First-principles data

compound, space group, system, theory, remark, result
InMoO3, "R32, No. 155", start: HSE06, DFT (HSE06), -, bandgap of the HSE06 calculation used as input to G0W0 1.86 eV
LaCo2AlO5, P1, -, r2SCAN+U, -, computed direct gap E_g^dir 1.07 eV
Gd2Mg2O5, "Pnnm, No. 58", -, r2SCAN meta-GGA, -, maximum local moment m_max 6.83 Bohr magnetons; J_s 0.00 T; E(lowest non-FM order) − E(FM) -3 meV per magnetic atom
SnGeSiS6, "P-1, No. 2", -, r2SCAN+rVV10, -, average volume per atom 22.9 Å³ per atom
PbSnTe2, "R-3m, No. 166", (21-34) face, r2SCAN+rVV10, -, surface energy 0.38 J m⁻²
AuGaSiF6, "P3, No. 143", -, r2SCAN meta-GGA, -, enthalpy of formation -2.69 eV per atom
Mg3Rh2Sb4, R3, -, r2SCAN+rVV10, -, average volume per atom 22.4 Å³ per atom
RaSnWO6, "Cmcm, No. 63", -, r2SCAN meta-GGA, -, net magnetic moment μ 0.00 μB per atom
Cu3ZrO4, "C2/c, No. 15", -, r2SCAN meta-GGA, -, enthalpy of formation -1.67 eV per atom
TiFe2, "I4/mmm, No. 139", -, PBEsol+DMFT at 600 K with a fixed double counting, -, "percentage of magnetic-ion-derived states at the poorer edge of the DMFT gap E_g, reported as 0 if E_g is zero or set by a wide band 0.00 %"
Hf3B, "Pmc21, No. 26", -, r2SCAN meta-GGA, -, net magnetic moment μ 0.00 μB per atom
KCo2N2, "I4/mcm, No. 140", -, r2SCAN meta-GGA, -, frequency of the lowest-lying optic mode at the zone centre 74 cm^-1; highest zone-centre vibrational wavenumber excluding the longitudinal-optical (LO) shift 958 cm^-1
ScTiRuO6, "P312, No. 149", -, r2SCAN+U, -, spin-spiral stabilization energy relative to the most stable collinear configuration 2.3 meV per magnetic atom; twist rate of the spin spiral 587 ° per nm; spin-spiral period 6 Å; canting angle from collinear alignment of the spin spiral's closest spins that rotate relative to each other 24 °
Ni2VO4, I41/amd, -, r2SCAN+U, -, maximum local moment m_max 1.66 Bohr magnetons; J_s 0.49 T
LaFe2Ge2, I4/mmm, -, r2SCAN meta-GGA, -, mass density 7.18 g/cc; decomposition energy ΔE_d (compound minus competing phases) 43 meV per atom; E_coh 4.64 eV per atom; total DOS at the Fermi energy 0.55 per eV per atom
Li6Ni2CuN3, P-3m1, "double counting: fixed, bands: r2scan, kelvin: 300", "r2SCAN+DMFT at 300 K with a fixed double counting, paramagnetic", -, DMFT gap in the paramagnetic phase 0.0 eV; largest long-lived local moment along one axis in paramagnetic DMFT 0.29 Bohr magnetons; largest instantaneous local magnetic moment along one axis from DMFT 1.07 Bohr magnetons
MnCrF7, "C2221, No. 20", -, r2SCAN+U+rVV10, -, enthalpy of formation -2.71 eV per atom
ZrCoNi2P, "Pmm2, No. 25", spin-restricted, r2SCAN+rVV10, -, computed E_gap 0.00 eV
KTeCl6, "C2/c, No. 15", -, r2SCAN+rVV10, the magnetic order is undecided, net magnetic moment μ 0.12 μB per atom
Cr5Nb2W2O18, "P42nm, No. 102", -, a test of r2SCAN+U's magnetic order (no splitting calculated), -, average altermagnetic spin splitting (HSE06) 0.000 eV
Sr2MgIrO6, "I4/m, No. 87", element: Ir, PBEsol+U+V, -, mean U_LR 4.51 eV; metal–ligand Hubbard ⟨V⟩ (LR) 1.20 eV; PBEsol+U+V d-orbital weight at the VBM 23 %
Si3As2S3, "P21/c, No. 14", -, r2SCAN+rVV10, -, average volume per atom 22.5 Å³ per atom
Pd2O(SO4), "P-1, No. 2", -, r2SCAN+rVV10, the magnetic order is undecided, maximum local moment m_max 0.40 Bohr magnetons; J_s 0.00 T; magnitude of the spin polarisation of the Fermi-level density of states 0.00 %
MnZnAl2, "P4/mmm, No. 123", -, r2SCAN meta-GGA, -, average volume per atom 14.5 Å³ per atom